* amorphous InGaZnO4 of low density (5.53 g/cm³), O atom (bonded to 1 Ga and 3 Zn; 2.66 Å from the defect) at interstitial H (charge +1; as a hydroxyl; nearest metals Ga at 2.3 Å, Zn at 2.4 Å, Zn at 2.5 Å, Zn at 2.5 Å and Ga at 2.9 Å): r2SCAN (remark: not checked against measurements; a learned potential made the glass; without the cell's charged background, about 0.2 eV higher per unit of positive charge; with the core hole its sign may differ) initial-state O 1s core-level binding energy shift relative to the O average in the defect-free film -0.67 eV, change in the atom's initial-state O 1s binding energy on introducing the defect 0.05 eV
* formation of [TiO(C2H3O2)2(OH)2]²⁻ and 2 H2O from [TiO(C2H3O2)(OH)3(H2O)]²⁻ and C2H4O2 in aqueous solution, ligand, in any protonation state: acetate: PBE0-D3(BJ)/SMD//B3LYP-D4 with 12 explicit outer waters (remark: not checked against measurements, and ωB97M-V/SMD's mean absolute error on binding constants is 2.5 log units) base-10 logarithm of the equilibrium constant at 25 °C 3.7
* gaseous PtOF2, name: difluorooxoplatinum: binary-encounter-Bethe (BEB) theory on Hartree-Fock orbitals with an ωB97M-V threshold (remark: not checked against measurements) total electron-impact ionization cross section at 12 eV 0.00793 Å²
* m-hafnium(IV) oxide, complex of substitutional Ba on the Hf site and substitutional Zr on the Hf site, charge -1, spin 1/2, about C1 symmetry, nucleus: Hf with 7 O at 2.00 to 2.74 Å, 2.74 Å from the atom with the most spin: DD-PBE0 on HSE06 geometries (remark: this charge is never the stable one) net unpaired spin inside the atomic Voronoi polyhedron -0.010 electrons
* H3PO4-assisted attack of water on SiF3-OHf(OH)3 (a cluster representing hafnium silicate) that breaks the Si–O bond in aqueous solution, microsolvated by 3 extra waters, 1 mol/L etchant, associative route: LC-ωPBE-D3(BJ)/SMD//B3LYP-D4 (remark: this method missed its lab check; in ωB97M-V/SMD it lies below a neighboring minimum, so is no barrier from that side; includes the metal's uptake of water; the metal may hold too few waters; forms with a further bridge, which can be much lower, were left out) ΔG of TS2 vs. separated reactants (H transfer, 25 °C) -41.4 kJ mol⁻¹, ΔG‡ of TS4 (H transfer) measured from the separated reactants at 25 °C -39.9 kJ mol⁻¹
* a free-standing (0001) film of 2 cation layers cut from wurtzite (P63mc) AlN, 2×2 cell, with 3 × (OH⁻ added on the positive face and H⁺ added on the negative face) per 33 Å² cell: HSE06 on r2SCAN+rVV10 geometries (remark: not checked against measurements; it may have no barrier to the lower form; sensitive to the arrangement of H; only metastable; the k-mesh can miss a band edge) χ (bulk CBM, P⁺ surface) 1.90 eV, depth of the bulk conduction band minimum below the vacuum level of the negative polar face -0.32 eV
* SiH2I adsorbed on Ru/Si-terminated CsCl-type RuSi(110) precovered with 14.4 Si per nm², periodic surface cell of 0.97 square nanometres: rev-vdW-DF2 (remark: the surface itself rearranges) nearest-neighbour distance from adsorbate Si to surface Si 2.35 Å, length of the Si–H bond in the adsorbed state 1.50 Å, length of the Si–I bond in the adsorbed state 2.49 Å
* MgO (Fm-3m), interstitial Fe, charge +2, 4 unpaired electrons: PBEsol (partly with r2SCAN force constants) + T-matrix (remark: not checked against measurements; the defect's scattering is probably a little low; a charged defect's resonance can depend on the cell's size; leaves out scattering by the defect's spin or reorientation) lowest phonon resonance frequency (sharp or broad resonance) in the scattering phase shifts 1.9 THz
* silicon-rich hydrogenated amorphous silicon nitride (SiN:H) with 13% H (modelled as Si52N56H16), reaction Si-Si + NH3 → Si-NH2 + H-Si of one molecule with one Si-Si bond, at one 2.37 Å bond picked for a low product, with the attacked Si bonded to 3 N and 1 Si, and the leaving Si to 3 N and 1 Si at angles of 98°, 98° and 117° to the bond: transition-state theory on r2SCAN+rVV10 (remark: not checked against measurements; the glass is a bond-switching model; other bonds change too; no tunnelling or back reaction) log10 of the reaction rate per bond in s⁻¹ at 400 °C, in equilibrium with the gas at 1 bar -18.6, log10 of the reaction rate per bond in s⁻¹ at 900 °C, in equilibrium with the gas at 1 bar -8.7
* gas-phase dissociative electron attachment e⁻ + As(OH)(OiPr)2 → As(OH)(OiPr)⁻ + OiPr: ωB97M-V//ωB97X-D3(BJ) (remark: not checked against measurements) thermochemical threshold at 0 K 2.54 eV
* tungsten(IV) selenide (WSe2), primary Se recoil, 2H stacking, PKA with 3 bonded W, 150-atom cell, 0 K, lattice from r2SCAN+rVV10, launched along [-0.11 -0.89 1 -0.55] (104° from a bonded neighbour), path 1.2 Å from the Se atom 4.9 Å in front, one trajectory with 11.9 eV recoil energy: r2SCAN molecular dynamics (remark: may be off, as a trajectory didn't conserve energy well) time to peak potential energy 162.0 fs, PKA displacement magnitude Δr at maximum E_pot 2.93 Å, minimum Se–Se distance reached in the cell 2.05 Å, minimum Se–W distance reached in the cell 2.29 Å, minimum W–W distance reached in the cell 2.90 Å
* SnO2 glass, one triplet O2 molecule, at one cell's bottleneck, in a ring of 5 Sn and 5 O atoms, centred 1.64 Å from the nearest atom of the undisturbed glass, closest contact O to O 2.04 Å, at the transition state: r2SCAN+rVV10 (remark: a learned potential made the glass; the search can miss sites where the gas takes an electron or reacts; the gas is partly an ion, which semilocal DFT favours; some of the gas's spin passes to the glass; a lower path may be missing) Bader charge q_mol of the molecule -0.50 e, fraction of the free-molecule spin retained on the molecule 0.70, guest molecule bond length 1.310 Å, maximum atomic displacement of the glass 0.48 Å, glass strain energy 1.38 eV
* tetragonal strontium titanium trioxide, substitutional Ni on the Ti site, net spin moment: 0 μB for charge 0, 1 μB for charge -1: HSE06 (remark: one charge is never the lowest (negative U); depends on the cell's size; may include a distortion of the host itself; such energies were too low in their lab check) E_em^vert (e⁻ capture, initial q = 0) 1.20 eV, vertical optical ionization energy, hole to the valence band, initial charge state 0 2.15 eV
* Mo3Si (Pm-3n), dissolved Hf, rich limits set by the pure elements or spontaneous vacancies, ignoring other compounds: r2SCAN (remark: this method missed its lab check) equilibrium activation energy for diffusion by the Mo vacancy mechanism, relative to its most stable site (Mo-rich limit) 5.40 eV, equilibrium activation energy for diffusion by the Mo vacancy mechanism, relative to its most stable site (Si-rich limit) 4.96 eV
* gas-phase reaction AlH2Me → AlHMe + H: a collision-limit estimate on PBE0-D3(BJ) (remark: not checked against measurements) upper bound on log10(k∞/s⁻¹) at 200 °C -20.3, upper bound on log10(k∞/s⁻¹) at 300 °C -13.8, upper bound on log10(k∞/s⁻¹) at 400 °C -9.3
* β-PbF2(111), ligand transfer F* + Si(CH3)4 → CH3* + SiF(CH3)3, which hands CH3 to a top Pb atom (originally bonded to 7 F), 1.35 nm² cell: RPBE//r2SCAN+rVV10 (remark: not checked against measurements; a surface atom is also pulled from its site; may include a rearrangement of the surface) ΔE (separated reactants → separated products) 1.02 eV, ΔE from separated reactants to adsorbed products, prior to desorption 1.08 eV, desorption energy of the gaseous reaction product -0.06 eV